DFT results

platinum contact on GaN, Pt(001)/GaN(0001), with beryllium on the gallium site at the interface, 1.42×10¹⁴/cm²
functional: hybrid DFT (HSE06)
remark: the reference site may not be converged; a lone dopant may differ; an idealized interface; the same calculation in r2SCAN failed its lab check on Si and Ge
energy to transfer the dopant from the GaN interior to the interface: -0.87 eV

W substituting for Ti at the C54-TiSi2(010)/Si(001) interface, 0.67×10¹⁴/cm²
functional: DFT (r2SCAN)
remark: the contact is strongly strained; an idealized interface; this method failed its lab check
segregation energy from bulk C54-TiSi2: 0.08 eV

substitutional In impurity (Ge or Si site) at the SiO2/Si0.75Ge0.25(001) interface, 0.83×10¹⁴/cm²
functional: DFT (r2SCAN)
remark: an idealized interface; this method failed its lab check
energy to transfer the dopant from the Si0.75Ge0.25 interior to the interface: -0.14 eV

interstitial Cu at the In0.5Ga0.5P/GaAs(001) interface, 1.56×10¹⁴/cm²
functional: DFT (r2SCAN)
energy to transfer the dopant from the GaAs interior to the interface: -0.22 eV
energy to transfer the dopant from the In0.5Ga0.5P interior to the interface: 0.02 eV
dopant energy in bulk In0.5Ga0.5P relative to bulk GaAs: -0.24 eV

aluminum replacing silicon at the interface between Pt2Si(001) and Si(001), 1.69×10¹⁴/cm²
functional: hybrid DFT (HSE06)
remark: the contact is strongly strained; an idealized interface; the same calculation in r2SCAN failed its lab check
segregation energy from bulk Si: -1.48 eV
energy to transfer the dopant from the Pt2Si interior to the interface: 0.01 eV
site energy inside Pt2Si with respect to that inside Si: -1.49 eV

NiSi(100)/Si(111), O interstitial at the interface, 1.3×10¹⁴/cm²
functional: hybrid DFT (HSE06)
remark: another sort of site lies lower; the contact is strongly strained; an idealized interface; the same calculation in r2SCAN failed its lab check
segregation energy from bulk Si: -0.36 eV
energy to transfer the dopant from the NiSi interior to the interface: -2.79 eV
site energy inside NiSi with respect to that inside Si: 2.43 eV

La-for-Ni substitution at the NiGe/Ge interface, NiGe(101) ∥ Ge(111), 1.79×10¹⁴/cm²
functional: DFT (r2SCAN)
remark: another sort of site lies lower; a lone dopant may differ; an idealized interface; this method failed its lab check
energy to transfer the dopant from the NiGe interior to the interface: -3.30 eV
dopant-induced shift of the electron Schottky barrier: 0.03 eV

Ti5Si3(0001) contact on Si0.5Ge0.5(111) with As at the Ge or Si site of the interface, 1.88×10¹⁴/cm²
functional: hybrid DFT (HSE06)
remark: another sort of site lies lower; the contact is strongly strained; the reference site may not be converged; an idealized interface; the same calculation in r2SCAN failed its lab check
energy to transfer the dopant from the Si0.5Ge0.5 interior to the interface: -1.45 eV
energy to transfer the dopant from the Ti5Si3 interior to the interface: -0.25 eV
dopant energy in bulk Ti5Si3 relative to bulk Si0.5Ge0.5: -1.21 eV

Ge substituting for Si at the SiO2/4H-SiC(0001) interface, 1.74×10¹⁴/cm²
functional: hybrid DFT (HSE06)
remark: an idealized interface; this method failed its lab check
segregation energy from bulk 4H-SiC: -0.12 eV
dopant-induced potential step at the SiO2/SiC interface (positive when SiO2 bands rise relative to SiC): -0.02 eV

N_As at the AlAs/GaAs(001) interface, 1.56×10¹⁴/cm²
functional: DFT (r2SCAN)
energy to transfer the dopant from the GaAs interior to the interface: -1.22 eV
energy to transfer the dopant from the AlAs interior to the interface: -0.03 eV
dopant energy in bulk AlAs relative to bulk GaAs: -1.19 eV
band offset shift (AlAs − GaAs): 0.02 eV

ZrSi2(010)/Si(001) contact with Sb dopant atoms on interfacial Si sites, 1.69×10¹⁴/cm²
functional: DFT (r2SCAN)
remark: the contact is strongly strained; an idealized interface; this method failed its lab check
segregation energy from bulk Si: -0.63 eV
energy to transfer the dopant from the ZrSi2 interior to the interface: 0.42 eV
site energy inside ZrSi2 with respect to that inside Si: -1.05 eV

Au(001) contact on β-Ga2O3(100) with Ga replaced by Sn at the interface, 2.83×10¹⁴/cm²
functional: hybrid DFT (HSE06)
remark: a lone dopant may differ; an idealized interface; the same calculation in r2SCAN failed its lab check on Si and Ge
ΔE_seg (bulk β-Ga2O3 → interface): -1.64 eV
dopant-induced shift of the electron Schottky barrier: 0.48 eV

tin replacing silicon at the interface between NiSi2(110) and Si(110), 1.59×10¹⁴/cm²
functional: DFT (r2SCAN)
remark: an idealized interface; this method failed its lab check
segregation energy from bulk Si: -0.17 eV
energy to transfer the dopant from the NiSi2 interior to the interface: -0.82 eV
site energy inside NiSi2 with respect to that inside Si: 0.65 eV
dopant-induced shift of the electron Schottky barrier: -0.05 eV

interstitial F at the SiO2/Si0.5Ge0.5(001) interface, 0.81×10¹⁴/cm²
functional: DFT (r2SCAN)
remark: another sort of site lies lower; an idealized interface; this method failed its lab check
energy to transfer the dopant from the Si0.5Ge0.5 interior to the interface: -1.46 eV

NiSi(010)/Si(001) contact with B dopant atoms on interfacial Si sites, 1.69×10¹⁴/cm²
functional: hybrid DFT (HSE06)
remark: an idealized interface; the same calculation in r2SCAN failed its lab check
segregation energy from bulk Si: -1.28 eV
energy to transfer the dopant from the NiSi interior to the interface: -1.48 eV
site energy inside NiSi with respect to that inside Si: 0.20 eV
dopant-induced shift of the electron Schottky barrier: 0.12 eV

Si0.5Ge0.5/Ge(001) heterojunction with an interfacial Ge or Si atom replaced by Al, 0.78×10¹⁴/cm²
functional: DFT (r2SCAN)
remark: the alloy is an ordered stand-in
segregation energy from bulk Ge: 0.03 eV
energy to transfer the dopant from the Si0.5Ge0.5 interior to the interface: -0.20 eV

Sb in place of Si at the interface of WSi2(110) on Si(001), 1.12×10¹⁴ per cm²
functional: hybrid DFT (HSE06)
remark: a nearly equal site gives another shift; the reference site may not be converged; an idealized interface; the same calculation in r2SCAN failed its lab check
segregation energy from bulk Si: -0.97 eV
energy to transfer the dopant from the WSi2 interior to the interface: -2.41 eV
site energy inside WSi2 with respect to that inside Si: 1.44 eV

interstitial Cl at the AlN/GaN(0001) interface, 2.85×10¹⁴/cm²
functional: DFT (r2SCAN)
energy to transfer the dopant from the GaN interior to the interface: -0.21 eV
energy to transfer the dopant from the AlN interior to the interface: -0.47 eV
dopant energy in bulk AlN relative to bulk GaN: 0.26 eV

Pt impurity on the Ni site at the interface between NiSi0.5Ge0.5(10-1) and Si0.5Ge0.5(111), 1.88×10¹⁴/cm²
functional: DFT (r2SCAN)
remark: an idealized interface; this method failed its lab check
energy to transfer the dopant from the NiSi0.5Ge0.5 interior to the interface: -0.26 eV
dopant-induced shift of the electron Schottky barrier: -0.03 eV

N in place of Si at the interface of TiSi(010) on Si(110), 1.59×10¹⁴ per cm²
functional: hybrid DFT (HSE06)
remark: another sort of site lies lower; a nearly equal site gives another shift; the contact is strongly strained; an idealized interface; the same calculation in r2SCAN failed its lab check
segregation energy from bulk Si: -2.45 eV
energy to transfer the dopant from the TiSi interior to the interface: -1.90 eV
site energy inside TiSi with respect to that inside Si: -0.55 eV

NiSi0.5Ge0.5(10-1) contact on Si0.5Ge0.5(111) with Ga at the Ge or Si site of the interface, 1.88×10¹⁴/cm²
functional: hybrid DFT (HSE06)
remark: an idealized interface; the same calculation in r2SCAN failed its lab check
energy to transfer the dopant from the Si0.5Ge0.5 interior to the interface: -1.12 eV
energy to transfer the dopant from the NiSi0.5Ge0.5 interior to the interface: -0.28 eV
dopant energy in bulk NiSi0.5Ge0.5 relative to bulk Si0.5Ge0.5: -0.84 eV
dopant-induced shift of the electron Schottky barrier: 0.13 eV

Te_Si at the GaP/Si(001) heterointerface, 0.84×10¹⁴/cm²
functional: DFT (r2SCAN)
segregation energy from bulk Si: -0.07 eV

WSi2(110)/Si(111) contact with In dopant atoms on interfacial Si sites, 1.95×10¹⁴/cm²
functional: DFT (r2SCAN)
remark: the contact is strongly strained; an idealized interface; this method failed its lab check
segregation energy from bulk Si: -0.99 eV
energy to transfer the dopant from the WSi2 interior to the interface: -2.46 eV
site energy inside WSi2 with respect to that inside Si: 1.47 eV

CoSi2(001)/Si(001) interface, sevenfold-coordinated structure, with Zr substituted for Co, 0.84×10¹⁴/cm²
functional: DFT (r2SCAN)
remark: another sort of site lies lower; the contact is strongly strained; an idealized interface; this method failed its lab check
energy to transfer the dopant from the CoSi2 interior to the interface: -3.35 eV

P in place of Si at the interface of ZrSi2(010) on Si(001), 0.42×10¹⁴ per cm²
functional: DFT (r2SCAN)
remark: the contact is strongly strained; an idealized interface; this method failed its lab check
segregation energy from bulk Si: -0.61 eV
energy to transfer the dopant from the ZrSi2 interior to the interface: -0.04 eV

Mg replacing Ge or Si at the interface between Si0.5Ge0.5 and the Si(001) substrate, 1.69×10¹⁴/cm²
functional: hybrid DFT (HSE06)
remark: the alloy is an ordered stand-in
segregation energy from bulk Si: -0.53 eV
energy to transfer the dopant from the Si0.5Ge0.5 interior to the interface: 0.06 eV
site energy inside Si0.5Ge0.5 with respect to that inside Si: -0.59 eV

Sn in place of Al or In at the interface of In0.5Al0.5As on InP(001), 1.43×10¹⁴ per cm²
functional: DFT (r2SCAN)
energy to transfer the dopant from the InP interior to the interface: -0.13 eV
energy to transfer the dopant from the In0.5Al0.5As interior to the interface: -0.02 eV
dopant energy in bulk In0.5Al0.5As relative to bulk InP: -0.10 eV

F interstitial at the interface between Ge and the Si(001) substrate, 1.69×10¹⁴/cm²
functional: DFT (r2SCAN)
segregation energy from bulk Si: -0.17 eV
segregation energy from bulk Ge: -0.04 eV
E(impurity in Ge) − E(impurity in Si): -0.13 eV

S_(Ge,Si) at the C49-TiSi2(010)/Si0.5Ge0.5(001) interface, 1.62×10¹⁴/cm²
functional: hybrid DFT (HSE06)
remark: a nearly equal site gives another shift; a lone dopant may differ; an idealized interface; the same calculation in r2SCAN failed its lab check
energy to transfer the dopant from the Si0.5Ge0.5 interior to the interface: -3.23 eV
ΔE_seg from C49-TiSi2: -2.61 eV
partition energy between C49-TiSi2 and Si0.5Ge0.5 (E in C49-TiSi2 minus E in Si0.5Ge0.5): -0.63 eV
dopant-induced shift of the electron Schottky barrier: -0.02 eV

Te substituting for Ge or Si at the interface of Ge grown on Si0.25Ge0.75(001), 1.59×10¹⁴/cm²
functional: DFT (r2SCAN)
remark: the alloy is an ordered stand-in
energy to transfer the dopant from the Si0.25Ge0.75 interior to the interface: -0.03 eV
segregation energy from bulk Ge: -0.05 eV
energy to move the impurity from the Si0.25Ge0.75 interior to the germanium interior: 0.02 eV

substitutional Be impurity (Ga or In site) at the In0.5Ga0.5P/GaAs(001) interface, 1.56×10¹⁴/cm²
functional: DFT (r2SCAN)
energy to transfer the dopant from the GaAs interior to the interface: -0.02 eV
energy to transfer the dopant from the In0.5Ga0.5P interior to the interface: -0.21 eV
dopant energy in bulk In0.5Ga0.5P relative to bulk GaAs: 0.20 eV

potassium interstitial defect at the interface of SiO2 with silicon (001), graded model, 1.69×10¹⁴/cm²
functional: hybrid DFT (HSE06)
remark: a lone dopant may differ; an idealized interface; this method failed its lab check
segregation energy from bulk Si: -5.51 eV